formula  case  method  closest Mo(ads)–Si(surf) contact [angstrom]  closest Cl(ads)–Si(surf) contact [angstrom]  largest Mo-Cl bond length inside the adsorbate [angstrom]
MoCl4 adsorbed on Si-terminated tetragonal MoSi2(112) precovered with 7.3 H per nm²  1.24 nm² cell  rev-vdW-DF2  2.44  2.22  2.58